DFT results

| crystal | symmetry | functional | result |
|---|---|---|---|
| NbRuB | Pmma | DFT-r2SCAN | C44 205 GPa; C55 172 GPa; C66 192 GPa |
| Cs3O4 | Fdd2 | r2SCAN+rVV10 | 5p-projected electron count per Cs site in the occupied bands 5.9; Cs 5p-band center vs. VBM (occupied states) -8.49 eV; 2p-projected electron count per O site in the occupied bands 4.5; O 2p-band center vs. VBM (occupied states) -3.39 eV |
| Pd3Ca2GeSi4 | P-4m2 | DFT-r2SCAN | 4d-projected electron count per Pd site in the occupied bands 9.3; Pd 4d-band center vs. EF (occupied states) -4.19 eV; 4s-projected electron count per Ge site in the occupied bands 1.4; Ge 4s-band center vs. EF (occupied states) -9.24 eV; 4p-projected electron count per Ge site in the occupied bands 2.9; Ge 4p-band center vs. EF (occupied states) -4.65 eV |
| Zn6AgIr | Pmm2 | DFT-r2SCAN | ρλ along the worst axis 22.1 ×10⁻¹⁶ Ω m² |
| CuTl2Br4 | P4/mmm | r2SCAN+rVV10 | density of states effective mass for electrons 13 m₀; CB effective density of states at 300 K 1.2e+21 cm⁻³; splitting between the lowest CB and the next like-spin CB 2.16 eV; hole effective mass mp* 0.74 m₀; hole DOS mass mdh 0.72 m₀; effective density of states in the valence band at 300 K 1.5e+19 cm⁻³ |
| AgYGe2 | P21/m | DFT-r2SCAN | lightness (L*) 79; a* (CIELAB colour) -2; CIE 1976 b* coordinate 0.00; C* 2 |
| KH2SeI | Pmma | r2SCAN + spin-orbit coupling | spin splitting of the valence band 0.00 meV; k-linear spin-splitting coefficient of the valence band 0.00 eV Å; conduction-electron spin splitting 0.00 meV; spin-splitting strength α in the conduction band 0.00 eV Å |
| Cs2NaAsF6 | Fm-3m | DFT-r2SCAN | mean atoms-in-molecules (AIM) basin volume for Cs 31.6 Å3; mean atoms-in-molecules (AIM) basin volume for Na 8.5 Å3; mean atoms-in-molecules (AIM) basin volume for As 10.8 Å3; mean atoms-in-molecules (AIM) basin volume for F 15.3 Å3 |
| Y2CrPt3Si4 | P-4m2 | DFT-r2SCAN | formation enthalpy -1.05 eV/atom |
| Pa3BiRb4O12 | Im-3m | DFT-r2SCAN | dNN(Bi–O) 2.15 angstrom; dNN(Pa–O) 2.17 angstrom; dNN(Rb–O) 3.07 angstrom |
| C13H15NOS2 | P21 | r2SCAN+rVV10 | K0 10 GPa |
| ZrHfMg2 | P4mm | DFT-r2SCAN | width of the hyperbolic frequency range 0.00 eV; average interband ε₂ between 800 and 2500 nm 37 |
| CaPdPt2B | P4/mmm | DFT-r2SCAN | lightness (L*) 80; a* (CIELAB colour) -6; CIE 1976 b* coordinate 4; C* 7 |
| divanadium carbide (V2C) | P-3m1 | DFT-r2SCAN | lightness (L*) 81; a* (CIELAB colour) -3; CIE 1976 b* coordinate 4; C* 4 |
| Pt4Mg3Ge4 | Immm | DFT-r2SCAN | ε″ (interband, 0.5 eV) 70; ε″ (interband, 0.75 eV) 42; ε″ (interband, 1 eV) 30; ε″ (interband, 1.25 eV) 28; ε″ (interband, 1.5 eV) 23; ε″ (interband, 2 eV) 18 |
| AgCu2NiCl6 | P-1 | r2SCAN+U | mean net atomic charge of Ag from Bader analysis 0.70 e; mean net atomic charge of Cu from Bader analysis 0.80 e; mean net atomic charge of Ni from Bader analysis 1.18 e; mean net atomic charge of Cl from Bader analysis -0.58 e |
| TaSr3As4 | Pnma | r2SCAN+rVV10 | Sr-4d N(EF) per eV per Sr atom 0.044; Ta-5d N(EF) per eV per Ta atom 0.20; As-4s N(EF) per eV per As atom 0.010; As-4p N(EF) per eV per As atom 0.10 |
| CdCuTl2Cl6 | I4/m | r2SCAN+rVV10 shifted to the HSE06 gap | refractive index for 589 nm light polarised normal to the c axis 2.37; refractive index along the c axis at 589 nm 2.15 |
| HP-KB3O5 | C2/c | r2SCAN + spin-orbit coupling | spin splitting of the valence band 0.00 meV; k-linear spin-splitting coefficient of the valence band 0.00 eV Å; conduction-electron spin splitting 0.00 meV; spin-splitting strength α in the conduction band 0.00 eV Å |
| K8BaSe6 | I-42m | r2SCAN+rVV10 | lightness (L*) 38; a* (CIELAB colour) 16; CIE 1976 b* coordinate -2; C* 16 |
| Ga3InLa3 | C2/m | DFT-r2SCAN | 5p-projected electron count per In site in the occupied bands 1.9; In 5p-band center vs. EF (occupied states) -2.73 eV; 4s-projected electron count per Ga site in the occupied bands 1.1; Ga 4s-band center vs. EF (occupied states) -5.99 eV; 4p-projected electron count per Ga site in the occupied bands 2.2; Ga 4p-band center vs. EF (occupied states) -1.81 eV |
| LaSn2Sb | P4/mmm | r2SCAN+rVV10 | intraband plasma frequency 6.88 eV; Fermi-surface rms average of vF 9.22 ×10⁵ m/s; electrical resistivity times electron MFP 10.3 ×10⁻¹⁶ Ω m²; minimum plasma frequency 6.08 eV; largest principal plasma frequency 8.26 eV; ρ × λ (best axis) 7.55 ×10⁻¹⁶ Ω m² |
| PtLaSiN | P4/nmm | DFT-r2SCAN | shear elastic modulus 62.9 GPa; elastic modulus (E) 166 GPa; ν 0.32; mass density 9.32 g/cm3; bulk modulus 150 GPa; AU 0.53 |
| Ga4Rh2CoSc | R-3m | DFT-r2SCAN | V/N 14.9 A^3/atom |
| LiH2Cl | Amm2 | r2SCAN+rVV10 | formation enthalpy -0.99 eV/atom |
| ScZrRuCu | P4mm | DFT-r2SCAN | Sc-3d N(EF) per eV per Sc atom 0.63; Zr-4d N(EF) per eV per Zr atom 0.95; Ru-4d N(EF) per eV per Ru atom 0.31; Cu-3d N(EF) per eV per Cu atom 0.17 |
| AlIn2Ag4 | Cm | DFT-r2SCAN | abs. cross section per particle volume (small sphere in water, 400–700 nm) 9.5 μm²/μm³; abs. cross section per particle volume (small sphere in water, 700–1350 nm) 2.4 μm²/μm³ |
| CrO5P | P-1 | r2SCAN+U+rVV10 | magnetic moment per atom 0.14 μB/atom |
| Eu3P3N7 | P2/c | DFT-r2SCAN | mean net atomic charge of Eu from Bader analysis 1.52 e; mean net atomic charge of P from Bader analysis 3.57 e; mean net atomic charge of N from Bader analysis -2.18 e |
| Ce4O4S3 | Pbam | DFT-r2SCAN | magnetisation μ0M 0.027 T; spin polarization at EF 37 % |
| Ag2P2O7 | C2/m | r2SCAN shifted to the HSE06 gap | principal refractive index at 589 nm (26° from a) 1.83; 589 nm refractive index for polarization 44° off the c-axis 3.46; refractive index at 589 nm for light polarized along b 4.99 |
| Pu2K3O7 | Cmc21 | r2SCAN+U | mean atoms-in-molecules (AIM) basin volume for K 19.4 Å3; mean atoms-in-molecules (AIM) basin volume for Pu 14.2 Å3; mean atoms-in-molecules (AIM) basin volume for O 15.8 Å3 |